Simulation summary

TPSS run on LaSb3O8 (Cm) finished: electron band mass = 1.40 m_e
rev-vdW-DF2 run on ordered W0.25Mo0.75O2 (P-6m2), uniaxial strain ε = +1% along [1-100] finished: electron band mass = 0.65 m_e
PBEsol run on Ta2O5 (Pmmn), -1.5% biaxial strain in the (100) plane finished: electron band mass = 0.39 m_e
optB88-vdW run on ordered Sn0.75Si0.25O2 (R-3), ε_biax = -1% in the (0001) plane finished: electron band mass = 0.14 m_e
revPBE+D3(BJ) run on InGaSn2O6 (R3) finished: electron band mass = 1.24 m_e
r2SCAN run on CaCo2S4 (Fd-3m) finished: electron band mass = 0.60 m_e
r2SCAN run on LaAlNb2O8 (C2) finished: electron band mass = 1.09 m_e
PBEsol run on InGaAlN3 (P3m1), uniaxial strain ε = +2.4% along [11-20] finished: electron band mass = 0.14 m_e
PBEsol run on ordered ZrS0.5Se1.5 (C2) finished: electron band mass = 0.98 m_e
PBE run on GaAl2As3 (I-4m2), +2% uniaxial strain along [001] finished: electron band mass = 0.09 m_e
LDA run on GeSi9 (Cm), at 1.5 GPa finished: electron band mass = 0.26 m_e
PBEsol run on La2Hf2O7 pyrochlore (remark: doubtful) finished: electron band mass = 1.91 m_e
PBE run on Li2TaNbO6 (R-3), 4 GPa finished: electron band mass = 0.63 m_e
r2SCAN run on greenockite (CdS) finished: electron band mass = 0.16 m_e; vs experiment: electron mass 0.21 m_e (average weighted mass)
PBE run on ordered Sc0.5In0.5N (R-3m) finished: electron band mass = 0.71 m_e
WC run on cotunnite-type CaH2 (Pnma) (remark: doubtful: the result may have an error that comes from the set-up or the analysis) finished: electron band mass = 0.75 m_e
PBEsol run on alpha-quartz SiO2 (P3_221), uniaxial strain ε = +2% along [11-20] finished: electron band mass = 0.50 m_e; vs experiment: SiO2 (amorphous): electron mass 0.5 m_e (film, tunnelling effective mass, thermally grown thin oxide, Fowler-Nordheim tunnelling)
rev-vdW-DF2 run on ZnGeO2 (P4/nmm) finished: electron band mass = 0.50 m_e
PBEsol run on LuAlO3 (Imma), [100]–[010] shear strain: +3% finished: electron band mass = 0.61 m_e
PBEsol run on Ba2ScTaO6 (P4/mmm) (remark: doubtful) finished: electron band mass = 0.43 m_e
PBEsol run on ordered Ge0.25Si0.75O2 (P3m1) finished: electron band mass = 0.58 m_e
LAK run on Sb3V3N8 (Pm) (remark: doubtful) finished: electron band mass = 1.75 m_e
r2SCAN run on Li7TaO6 (R3), uniaxial strain ε = +4.5% along [0001] finished: electron band mass = 2.34 m_e
revPBE run on MgSiNSb (P3m1) (remark: doubtful: the gap is so narrow that the bands may be inverted) finished: electron band mass = 0.28 m_e
r²SCAN+rVV10 run on ordered GaTe0.25Se0.75 (P3m1), ε_biax = -0.5% in the (0001) plane finished: electron band mass = 0.12 m_e
PBE+D3(BJ) run on AlB3N4 (Imm2), 0.5 GPa (remark: doubtful) finished: electron band mass = 0.92 m_e
GLLB-SC run on TiSi3O8 (P3m1), +3% biaxial strain in the (10-10) plane (remark: doubtful) finished: electron band mass = 7.13 m_e
SCAN run on InGa4P5 (R3m), at 0.5 GPa (remark: doubtful: the result may have an error that comes from the set-up or the analysis) finished: electron band mass = 0.21 m_e
revTPSS run on MgGeN2 (P21/c), +1% biaxial strain in the (010) plane finished: electron band mass = 0.24 m_e
vdW-DF-cx run on AgCu3O2 (R-3m) finished: electron band mass = 0.78 m_e
RPBE run on 6H-ZnSe (P6_3mc) finished: electron band mass = 0.11 m_e; vs experiment: ZnSe (zincblende, F-43m): electron mass 0.14 m_e (300 K)
rev-vdW-DF2 run on KInClBr (Amm2) finished: electron band mass = 0.37 m_e